Simulation summary

Q: What does DFT (r2SCAN) give for Sc₂AlB₆ (Pbam)?
A: The reflectivity (450 nm) is 42 %, the reflectivity (550 nm) is 42 %, the reflectivity (633 nm) is 43 % and the reflectivity (650 nm) is 44 %.

Q: What does DFT (r2SCAN) give for Sr₃Pt₄Ga₄ (I-43m)?
A: The reflectivity (450 nm) is 36 %, the reflectivity (550 nm) is 45 %, the reflectivity (633 nm) is 50 % and the reflectivity (650 nm) is 50 %.

Q: What does DFT (r2SCAN) give for Mg₂Au₈Ga (Immm)?
A: The reflectivity (450 nm) is 66 %, the reflectivity (550 nm) is 71 %, the reflectivity (633 nm) is 75 % and the reflectivity (650 nm) is 76 %.

Task: estimate the DFT (r2SCAN) result for Nb₄ZnGeC₂ (P-6m2).
Answer: reflectivity (450 nm) 45 %, reflectivity (550 nm) 50 %, reflectivity (633 nm) 51 % and reflectivity (650 nm) 50 %

Q: What does DFT (r2SCAN) give for BaYZn₂Ge₂ (P6₃/mmc)?
A: The reflectivity (450 nm) is 37 %, the reflectivity (550 nm) is 45 %, the reflectivity (633 nm) is 52 % and the reflectivity (650 nm) is 53 %.

Task: estimate the DFT (r2SCAN) result for ZrTiCu₂ (P4/mmm).
Answer: reflectivity (450 nm) 43 %, reflectivity (550 nm) 51 %, reflectivity (633 nm) 54 % and reflectivity (650 nm) 54 %

Q: What does DFT (r2SCAN) give for TaMo₂B₂ (P4/mbm)?
A: The reflectivity (450 nm) is 52 %, the reflectivity (550 nm) is 52 %, the reflectivity (633 nm) is 51 % and the reflectivity (650 nm) is 53 %.

Task: estimate the DFT (r2SCAN) result for Sc₂Mg₂Pd (I4/mmm).
Answer: reflectivity (450 nm) 47 %, reflectivity (550 nm) 56 %, reflectivity (633 nm) 63 % and reflectivity (650 nm) 64 %

Task: estimate the DFT (r2SCAN) result for Y₄SeS₃ (P6₃/mmc).
Answer: reflectivity (450 nm) 41 %, reflectivity (550 nm) 74 %, reflectivity (633 nm) 79 % and reflectivity (650 nm) 80 %

Q: What does DFT (r2SCAN) give for Zr₃Cu₃C (Fd-3m)?
A: The reflectivity (450 nm) is 48 %, the reflectivity (550 nm) is 56 %, the reflectivity (633 nm) is 59 % and the reflectivity (650 nm) is 59 %.

Q: What does DFT (r2SCAN) give for Ca₂Pd (I4/mcm)?
A: The reflectivity (450 nm) is 41 %, the reflectivity (550 nm) is 64 %, the reflectivity (633 nm) is 74 % and the reflectivity (650 nm) is 75 %.

Q: What does r2SCAN+U give for Ce2PuO4Te (P4/mmm)?
A: The reflectivity (450 nm) is 22 %, the reflectivity (550 nm) is 24 %, the reflectivity (633 nm) is 23 % and the reflectivity (650 nm) is 22 %.

Q: What does r2SCAN+rVV10 give for ZrTeSe (P3m1)?
A: The reflectivity (450 nm) is 22 %, the reflectivity (550 nm) is 40 %, the reflectivity (633 nm) is 52 % and the reflectivity (650 nm) is 54 %.

Task: estimate the DFT (r2SCAN) result for ScTaPt6 (P4/mmm).
Answer: reflectivity (450 nm) 60 %, reflectivity (550 nm) 57 %, reflectivity (633 nm) 58 % and reflectivity (650 nm) 57 %

Task: estimate the DFT (r2SCAN) result for Pt₂RhIn (I4/mmm).
Answer: reflectivity (450 nm) 61 %, reflectivity (550 nm) 59 %, reflectivity (633 nm) 59 % and reflectivity (650 nm) 59 %

Task: estimate the DFT (r2SCAN) result for Sc₆PtP₂S₃ (C2/m).
Answer: reflectivity (450 nm) 34 %, reflectivity (550 nm) 27 %, reflectivity (633 nm) 32 % and reflectivity (650 nm) 33 %

Task: estimate the DFT (r2SCAN) result for ScCu₄ZnGa₂ (R-3m).
Answer: reflectivity (450 nm) 51 %, reflectivity (550 nm) 49 %, reflectivity (633 nm) 57 % and reflectivity (650 nm) 60 %

Q: What does DFT (r2SCAN) give for HfPd₇As₂ (I4/mmm)?
A: The reflectivity (450 nm) is 57 %, the reflectivity (550 nm) is 54 %, the reflectivity (633 nm) is 57 % and the reflectivity (650 nm) is 57 %.

Q: What does DFT (r2SCAN) give for SrRuIrGe₂ (I-4m2)?
A: The reflectivity (450 nm) is 40 %, the reflectivity (550 nm) is 41 %, the reflectivity (633 nm) is 45 % and the reflectivity (650 nm) is 45 %.

Q: What does r2SCAN+rVV10 give for La₄SnSe₂S (Imma)?
A: The reflectivity (450 nm) is 28 %, the reflectivity (550 nm) is 32 %, the reflectivity (633 nm) is 33 % and the reflectivity (650 nm) is 34 %.

Q: What does DFT (r2SCAN) give for PdIn2 (Fddd)?
A: The reflectivity (450 nm) is 62 %, the reflectivity (550 nm) is 64 %, the reflectivity (633 nm) is 66 % and the reflectivity (650 nm) is 67 %.

Task: estimate the DFT (r2SCAN) result for Mg₅AuIn₂ (Pbam).
Answer: reflectivity (450 nm) 82 %, reflectivity (550 nm) 82 %, reflectivity (633 nm) 82 % and reflectivity (650 nm) 82 %

Q: What does DFT (r2SCAN) give for Hf₅Ru₆Sn (Immm)?
A: The reflectivity (450 nm) is 47 %, the reflectivity (550 nm) is 49 %, the reflectivity (633 nm) is 49 % and the reflectivity (650 nm) is 50 %.

Q: What does DFT (r2SCAN) give for Ti4ZnInN2 (P-6m2)?
A: The reflectivity (450 nm) is 50 %, the reflectivity (550 nm) is 53 %, the reflectivity (633 nm) is 49 % and the reflectivity (650 nm) is 49 %.